crystal	space group	case	theory	remark	result
Pt2Al3	P-3m1	freestanding [0001]-oriented nanowire, 1.25 nm in diameter,, 40-atom Al24Pt16 repeat unit, axial transport at 300 K	DFT (r2SCAN)	not checked against measurements	G_ball (ΔE_F = -0.2 eV) 8.01 G₀; G_ball (ΔE_F = -0.1 eV) 7.16 G₀; G_ball (ΔE_F = +0.1 eV) 8.22 G₀; G_ball (ΔE_F = +0.2 eV) 7.14 G₀
OsAl	Pm-3m	freestanding [111]-oriented nanowire, 0.57 nm in diameter,, 10-atom Al5Os5 repeat unit, axial transport at 300 K	PBEsol on rescaled r2SCAN geometries	not checked against measurements; partly reconstructed from the ideal cut; functionals differ widely on its moments	G_ball (ΔE_F = -0.2 eV) 2.68 G₀; G_ball (ΔE_F = -0.1 eV) 2.27 G₀; G_ball (ΔE_F = +0.1 eV) 2.35 G₀; G_ball (ΔE_F = +0.2 eV) 1.86 G₀
Pd2Si (palladium silicide)	P-62m	freestanding [0001]-oriented nanowire, 1.24 nm in diameter,, 30-atom Pd20Si10 repeat unit, axial transport at 300 K	PBEsol + non-self-consistent spin-orbit coupling on rescaled r2SCAN geometries	not checked against measurements	G_ball (ΔE_F = -0.2 eV) 7.79 G₀; G_ball (ΔE_F = -0.1 eV) 6.06 G₀; G_ball (ΔE_F = +0.1 eV) 4.48 G₀; G_ball (ΔE_F = +0.2 eV) 5.24 G₀
Cu2Al3	P-3m1	freestanding [10-10]-oriented nanowire, 0.74 nm in diameter,, 21-atom Al13Cu8 repeat unit, axial transport at 300 K	RPBE on rescaled r2SCAN geometries	not checked against measurements; partly reconstructed from the ideal cut	ballistic Landauer conductance 3.02 G₀; Sharvin conductance per unit cross section G_Sh/A 0.524 ×10¹⁵ S/m²; ballistic conductance per unit area normalised by its bulk value 0.848; conductivity normalised by its bulk value at the same constant τ 0.424